Computed values

Crystal, Symmetry, Case, Theory, Energy relative to the unstrained structure [meV/atom], Mean in-plane stress σ_∥ (positive = tensile) [GPa]
Y4Hf3, I4/mmm, "+3% biaxial strain in the (001) plane, other dimensions held", DFT (r2SCAN), 19.27, 3.341